With HSE06, we obtain for the Fe–In complex ($\mathrm{Fe_{i}}$–$\mathrm{In_{Si}}$) in Si (elemental silicon) (charge +1, spin 2, about Cs symmetry, nucleus: Si with 4 Si at 2.36 to 2.41 Å and 1 Fe at 2.83 Å, 2.83 Å from the atom with the most spin) (remark: the isotropic part lacks core polarization) a weakest principal silicon-29 hyperfine coupling of -4.54 MHz, a middle principal silicon-29 HFC value by magnitude of -6.08 MHz and a ²⁹Si A-tensor eigenvalue of greatest magnitude of -6.54 MHz.

With HSE06, we obtain for the vacancy–As complex ($\mathrm{V_{Si}}$–$\mathrm{As_{Si}}$) in α-quartz silicon(IV) oxide (charge 0, spin 1/2, about C1 symmetry, nucleus: Si with 4 O at 1.60 to 1.62 Å, 3.6 Å from the atom with the most spin) (remark: the isotropic part lacks core polarization) a weakest principal silicon-29 hyperfine coupling of 0.11 MHz, a middle principal silicon-29 HFC value by magnitude of 0.15 MHz and a ²⁹Si A-tensor eigenvalue of greatest magnitude of -0.75 MHz.

Calculations on As on Si's site next to a vacancy of Si in 4H-SiC in P63mc (4H polytype, charge -1, spin 1, on the quasi-cubic site of Si and the quasi-cubic site of Si, about C1 symmetry, nucleus: Si with 4 C at 1.83 to 1.90 Å, 1.83 Å from the atom with the most spin, the lower in isotropic coupling's size of 2 such) with HSE06 (remark: the isotropic part lacks core polarization) yield a weakest principal silicon-29 hyperfine coupling of 15.9 MHz, a middle principal silicon-29 HFC value by magnitude of 16.0 MHz and a ²⁹Si A-tensor eigenvalue of greatest magnitude of 16.7 MHz.

Calculations on B on Si's site next to P on Si's site in β-Si3N4 in P63/m (charge +1, spin 1/2, about C1 symmetry, nucleus: Si with 4 N at 1.72 to 1.82 Å, 1.82 Å from the atom with the most spin) with HSE06 (remark: the isotropic part lacks core polarization) yield a weakest principal silicon-29 hyperfine coupling of 26.2 MHz, a middle principal silicon-29 HFC value by magnitude of 26.5 MHz and a ²⁹Si A-tensor eigenvalue of greatest magnitude of 27.2 MHz.